Simulation summary

compound; symmetry; system; functional; remark; result
Ta5W; P-3m1; at 8 GPa; HSE06; -; density of states within about 0.2 eV of the Fermi energy 0.782 states/eV per atom
cubic ZnPbRb2F6; Fm-3m; -; vdW-DF-cx; doubtful: it includes the strain energy of another functional's geometry; heat of formation -2.66 eV atom⁻¹
monoclinic HfLi2Br2I4; C2/m; -; PBEsol; without LO-TO splitting; highest Γ-point phonon frequency 278 1/cm
orthorhombic Hg4MgSeTe4; Imm2; -; PBEsol; -; lowest optical phonon frequency at Γ (imaginary shown as negative) 17.14 1/cm
rhombohedral Ga4Sr2BaO9; R32; -; MACE-MPA-0+D3(BJ) (machine-learned potential); -; average volume per atom 12.5 Å3/atom
L12 titanium trialuminide; -; -; PET-OMAD-S (machine-learned potential); without LO-TO splitting; highest Γ-point phonon frequency 337 1/cm
tetragonal ZnLu2BaSe5; I4/mcm; -; PBEsol; -; θD^el 228.9 K
orthorhombic NaAu (sodium auride); Cmcm; -; vdW-DF-cx; -; heat of formation -0.18 eV atom⁻¹